Simulation summary

Crystal, Symmetry, System, Method, Result
MnAlGe, -, "(001) film, about 12 Å thick, with Ga for the outermost Al", DFT (PBEsol), density of states N(E) averaged over approximately E_F ± 0.2 eV 0.510 states/eV per atom; spin polarization near the Fermi level -12.13 %; maximum spin magnetic moment on a single atom 2.072 Bohr magnetons
Hf3S4, C2/m, -, DFT (PBE), density of states N(E) averaged over approximately E_F ± 0.2 eV 0.349 states/eV per atom
Ni₂AuIn₂(112̄0), "P3m1, #156", 4.3 Å film, r2SCAN meta-GGA, density of states N(E) averaged over approximately E_F ± 0.2 eV 0.634 states/eV per atom
β-cobalt metal(001), -, 8.7 Å film, WC, density of states N(E) averaged over approximately E_F ± 0.2 eV 1.160 states/eV per atom; spin polarization near the Fermi level -73.90 %; maximum spin magnetic moment on a single atom 1.854 Bohr magnetons
IrCoGeSi(100), "P2₁, #4", 13.8 Å film, optB88-vdW, density of states N(E) averaged over approximately E_F ± 0.2 eV 0.666 states/eV per atom
Hg₂PI, "R3m, #160", "two-dimensional (2D) nanosheet, 3 layers", vdW-DF-cx, density of states N(E) averaged over approximately E_F ± 0.2 eV 0.038 states/eV per atom
Ni₃S₂ (nickel subsulphide), "R32, #155", -, r2SCAN meta-GGA, density of states N(E) averaged over approximately E_F ± 0.2 eV 0.397 states/eV per atom
VSiC₂(112̄0), "P3m1, #156", 6.3 Å film, DFT (PBE), density of states N(E) averaged over approximately E_F ± 0.2 eV 0.459 states/eV per atom
δ-tungsten mononitride(112̄0), "P6̄m2, #187", 10.0 Å film, DFT (PBEsol), density of states N(E) averaged over approximately E_F ± 0.2 eV 0.446 states/eV per atom
TiNiSi₂(100), "Pmn2₁, #31", 5.7 Å film, r2SCAN+rVV10, density of states N(E) averaged over approximately E_F ± 0.2 eV 0.714 states/eV per atom
PtAu5, C2/m, "(100) surface, 21.2 Å film", DFT (PBE), density of states N(E) averaged over approximately E_F ± 0.2 eV 0.373 states/eV per atom
CaAg(001), "Cmcm, #63", 13.7 Å film, DFT (PBEsol), density of states N(E) averaged over approximately E_F ± 0.2 eV 0.623 states/eV per atom
Li5Mg, P-62m, "(10-10) surface, 18.3 Å film", DFT (PBE), density of states N(E) averaged over approximately E_F ± 0.2 eV 0.499 states/eV per atom
Hf₅C₂N₃, "R3̄m, #166", -, DFT (PBEsol), density of states N(E) averaged over approximately E_F ± 0.2 eV 0.222 states/eV per atom
Cu₃Sn, "Pmmn, #59", -, revPBE, density of states N(E) averaged over approximately E_F ± 0.2 eV 0.275 states/eV per atom
NbMoN2, P-6m2, "(11-20) surface, 4.4 Å film", DFT (PBE), density of states N(E) averaged over approximately E_F ± 0.2 eV 0.704 states/eV per atom